Calculated properties

BaRh3In2 (P6/mmm) | r2SCAN | ρ × λ (worst axis) 25.8 ×10⁻¹⁶ Ω m²